{"compound": "CdZn5S4Se2", "space_group": "P3m1", "method": "r2SCAN", "ΔEf [eV atom⁻¹]": -0.90}
{"compound": "Ba2SnOS3", "space_group": "Immm", "method": "optB88-vdW", "ΔEf [eV atom⁻¹]": -1.89}
{"compound": "barium aluminum telluride BaAl2Te4", "space_group": "I422, #97", "method": "WC", "remark": "doubtful: it includes the strain energy of another functional's geometry", "ΔEf [eV atom⁻¹]": -0.85}
{"compound": "ordered Al0.75Ga0.25N", "space_group": "P-43m, #215", "method": "RPA@r²SCAN", "ΔEf [eV atom⁻¹]": -1.35}
{"compound": "LuSbI6", "space_group": "C2", "method": "optB88-vdW", "ΔEf [eV atom⁻¹]": -1.27}
{"compound": "ordered Fe3Sn0.5Si0.5", "space_group": "P4/mmm, #123", "method": "AM05", "ΔEf [eV atom⁻¹]": -0.17}
{"compound": "L12 AuPd3", "method": "RPA@PBEsol", "remark": "doubtful: it includes the strain energy of another functional's geometry", "ΔEf [eV atom⁻¹]": -0.05}
{"compound": "Li2AgAsS4", "space_group": "I-42m, #121", "method": "HSE06", "remark": "doubtful: it includes the strain energy of another functional's geometry", "ΔEf [eV atom⁻¹]": -0.67}
{"compound": "full-Heusler Ba2AuSb", "method": "PBEsol+D3(BJ)", "ΔEf [eV atom⁻¹]": -0.93}
{"compound": "AgGaSe2", "space_group": "P-4m2", "observed": "AgGaSe2 (I-42d): formation enthalpy = -239.4 kJ/mol (298 K, EMF)", "method": "HSE06", "ΔEf [eV atom⁻¹]": -0.55}
{"compound": "In3BN2P2", "space_group": "P-4m2, #115", "method": "r2SCAN", "ΔEf [eV atom⁻¹]": -0.05}
{"compound": "LaYMn2Fe2P4", "space_group": "C222, #21", "method": "r2SCAN", "ΔEf [eV atom⁻¹]": -0.85}
{"compound": "AlInGa2N3As", "space_group": "Cm, #8", "method": "r2SCAN", "ΔEf [eV atom⁻¹]": -0.45}
{"compound": "Ag2HgSnSe2Te2", "space_group": "Fmm2", "method": "LAK", "remark": "doubtful: it includes the strain energy of another functional's geometry", "ΔEf [eV atom⁻¹]": -0.20}
{"compound": "lithium strontium copper chloride LiSrCuCl6", "space_group": "P312, #149", "method": "TM", "remark": "doubtful: it includes the strain energy of another functional's geometry", "ΔEf [eV atom⁻¹]": -1.45}
{"compound": "lanthanum zirconium germanide LaZrGe", "space_group": "P4/nmm, #129", "method": "PET-OMat-S (machine-learned potential)", "ΔEf [eV atom⁻¹]": -0.66}
{"compound": "YSF", "space_group": "Pnma, #62", "method": "HSE06", "ΔEf [eV atom⁻¹]": -3.24}
{"compound": "strontium silver platinum germanide SrAg2PtGe", "space_group": "I4mm, #107", "method": "SG4", "ΔEf [eV atom⁻¹]": -0.34}
{"compound": "Au5AgGa", "space_group": "P4/mmm", "method": "HSE06", "remark": "doubtful: it includes the strain energy of another functional's geometry", "ΔEf [eV atom⁻¹]": -0.07}
{"compound": "lithium gallium germanide LiGa2Ge", "space_group": "P4/mmm, #123", "method": "r2SCAN", "ΔEf [eV atom⁻¹]": -0.08}
{"compound": "ordered PdIn0.5Al0.5", "space_group": "P4/mmm, #123", "method": "HSE06", "ΔEf [eV atom⁻¹]": -0.89}
{"compound": "Au6Sb3Te2Se", "space_group": "Cm", "method": "HSE06", "remark": "doubtful: it includes the strain energy of another functional's geometry", "ΔEf [eV atom⁻¹]": 0.02}
{"compound": "Ta2Mo2CN3", "space_group": "Pmm2, #25", "method": "AM05", "remark": "doubtful: it includes the strain energy of another functional's geometry", "ΔEf [eV atom⁻¹]": -0.83}
{"compound": "GaPSiSe", "space_group": "P3m1, #156", "method": "r²SCAN+rVV10", "ΔEf [eV atom⁻¹]": -0.38}